Calculated properties

We ran PET-MAD-S 1.6 (machine-learned potential) on trigonal Ag2 Mg2 Sb4 Sr3 [P-3m1] and found that its lowest optical-branch frequency at the BZ center (negative for an imaginary mode) is 40.98 1/cm. We ran r2SCAN+SOC on hexagonal B2 Pt3 Y1 [P6/mmm] and found that its E_form is -0.60 eV/atom. When tetragonal Fe1 Mo2 Pt9 [P4/mmm] is calculated with BEEF-vdW, the E_form is -0.16 eV/atom. We ran MS0 on tetragonal Al1 Cr1 Ni6 [P4/mmm] (remark: doubtful) and found that its E_form is -0.22 eV/atom.